DFT results

## Sc4Ti15WN20 (P4/m), compare: mixture
GGA-PBEsol results
V$_0$ (PBEsol): 9.63 A^3/atom
E$_{form}$ at the PBEsol level: -1.855 eV per atom